First-principles data

Task: estimate the r²SCAN result for the La(Hf)-Ga(Hf) complex in ordered Hf0.5Zr0.5O2 [Pc, #7] (polar orthorhombic phase, alternating Hf/Zr (001) layers, charge state -2) (remark: such values missed their lab check).
Answer: initial-state O 1s binding-energy shift from the perfect crystal (one atom 4.1 Å from the defect's centre, the higher in value of 2 sorts there) -0.45 eV

Q: What does r²SCAN give for the Zn(In)-Si(In) complex in bixbyite In2O3 [Ia-3, #206] (charge state 0, at the In site coordinated by 6 O at 2.13–2.23 Å) (remark: such values missed their lab check)?
A: The initial-state O 1s binding-energy shift from the perfect crystal (one atom 3.2 Å from the defect's centre) is -0.71 eV, the initial-state O 1s binding-energy shift from the perfect crystal (one atom 3.6 Å from the defect's centre, the lower in value of 2 sorts there) is -0.74 eV, the initial-state O 1s binding-energy shift from the perfect crystal (one atom 3.6 Å from the defect's centre, the higher in value of 2 sorts there) is 0.27 eV, the initial-state O 1s binding-energy shift from the perfect crystal (one atom 3.7 Å from the defect's centre) is -0.35 eV and the initial-state O 1s binding-energy shift from the perfect crystal (one atom 4.0 Å from the defect's centre) is -0.32 eV.